Computed values

Compound; Case; Theory; Remark; Result
an O vacancy with added N near the interface of amorphous Al2O3 on amorphous InGaZnO4; 6.4 Å into the amorphous InGaZnO4 from interface 1; TASK; "one site in one model; shallow levels aren't counted; the passivant doesn't stay bonded at the defect; includes a wider rearrangement of the stack; a more oxidized form may be more stable; its depth differs with its charge"; equilibrium charge state for EF = E_VBM of a-InGaZnO4 5 e
C_O with added H near the a-HfO2/a-InGaZnO4 interface; 6.7 Å deep in a-InGaZnO4, measured from interface 1; TASK; "one site in one model; shallow levels aren't counted; the passivant doesn't stay bonded at the defect; a nearby site is lower; a lower state of another sort isn't counted; includes a wider rearrangement of the stack"; "equilibrium charge state for EF = E_VBM of a-InGaZnO4 7 e; stable charge state at the CBM of amorphous InGaZnO4 -1 e"